formula; space group; method; Debye temperature derived from elastic moduli [K]; lab value
RuRh₃ intermetallic; P4/mmm, no. 123; DFT-PBEsol; 537.2; Rh0.75Ru0.25 (alloy, Fm-3m): Debye temperature 396.9 K (calorimetric, from 1.4 to 4.2 K data, low-temperature specific heat)